Calculated properties

At the PBEsol level, the Hf vacancy on Si-terminated FeB-type HfSi(110) (top atoms shifted to the lowest form found in the cut's own cell) (remark: not checked against measurements) shows an effective formation energy (stoichiometric bulk reference, 300 °C) of 0.55 eV.
At the r²SCAN+rVV10 level, a free-standing (011) film of 8 cation layers cut from polar orthorhombic (Pca21) HfO2 (polar axis c, at -1.5% biaxial strain, with 1 × (OH⁻ added on the positive face and H⁺ added on the negative face) per 36 Å² cell) (remark: not checked against measurements; rough, as the bare film leaves this phase) shows a H2O adsorption energy per pair of charges placed on the faces, relative to the clean slab (negative if exothermic) of -1.313 eV.
At the r2SCAN level, vacancy-compensated Sc-doped Hf0.75Zr0.25O2 (monoclinic, P21/c) with 6.25% Sc on cation sites and 1.56% vacancies on O sites (unstressed, disorder represented by a single Hf23Zr7Sc2O63 quasirandom cell) (remark: not checked against measurements) shows a shortest edge length of the pseudo-cubic unit cell of 5.130 Å, an intermediate pseudocubic lattice constant of 5.183 Å and a longest edge of the pseudocubic cell of 5.301 Å.
At the scalar-relativistic r²SCAN level, an isolated pair of neutral Cl and Kr atoms (lowest electronic state found) shows a highest occupied molecular orbital energy at a separation of 1.1 Å of -2.14 eV, a highest occupied molecular orbital energy at a separation of 1.2 Å of -2.09 eV, a highest occupied molecular orbital energy at a separation of 1.3 Å of -2.03 eV, a highest occupied molecular orbital energy at a separation of 1.4 Å of -1.96 eV, a highest occupied molecular orbital energy at a separation of 1.5 Å of -1.71 eV and a highest occupied molecular orbital energy at a separation of 1.6 Å of -2.06 eV.
At the r²SCAN+rVV10 level, the reaction SiH2Cl2(g) → SiHCl2* + H* (dissociative adsorption) at the two atoms of one dimer (bare Si and bare Si) on clean Si(001)-(2×1) with one subsurface Ga atom just below the reaction site (surface supercell of 2.36 nm²) shows a ΔZPE‡ (transition state minus adsorbed state) of -0.02 eV, a ZPE correction to the transition state energy, referenced to the separated reactants of -0.01 eV, a zero-point vibrational contribution to ΔE_ads in the pre-reaction state of 0.01 eV and a change in zero-point energy from the separated reactants to the product of 0.02 eV.
At the rev-vdW-DF2//r²SCAN+rVV10 level, the etch step (*O)3Si(OH) + H2O(g) → (*O)2Si(OH)2 + *OH (H2O breaking the Si-O back bond) on a-SiO2 with 4.1 OH/nm² (one Si at the site coordinated before the step to O at 1.59, 1.61, 1.64 and 1.65 Å, 1.45 nm² simulation cell) (remark: r2SCAN+rVV10 missed its lab check on barriers; a higher saddle may lie on the way; one patch of a glass that a learned potential made; one site of one small amorphous model; the surface is metastable, as it has a lower form) shows an activation energy Ea, referenced to the adsorbed state of 1.57 eV, a transition-state energy relative to the separated reactants of 0.85 eV and a backward reaction barrier of 1.92 eV.
According to BEEF-vdW on rescaled rev-vdW-DF2 geometries, the Co/Si-terminated (110) face of CoSi2 with one phosphorus atom substituted at a top-layer cobalt site (remark: the same calculation in rev-vdW-DF2 missed its lab check on pure metals) has a substitutional formation energy E_f (μ_P from gaseous PH3 minus 3/2 H2, μ_Co from ferromagnetic solid Co) of 0.08 eV and a segregation energy ΔE_seg referenced to a like site 3.8 Å beneath the surface (negative values favour this site) of -1.38 eV.
At the HSE06 on r²SCAN geometries level, SnO2 (tetragonal, P42/mnm) with 3.12% Sb occupancy of the Sn site (8.6×10²⁰ cm⁻³) (periodically doped with neutral impurities, r2SCAN cell parameters from before doping, excluding SOC) (remark: not checked against measurements) shows a M_rms·V_cell for dopant scattering of electrons (q = 0.66 Å⁻¹, states 1.28 eV from Ec) of 120 eV Å³.